Computed values

cadmium vanadium oxide CdVO3 in No. 62, (2 1 1) facet; r2SCAN; surface energy per unit area: 0.92 J m-2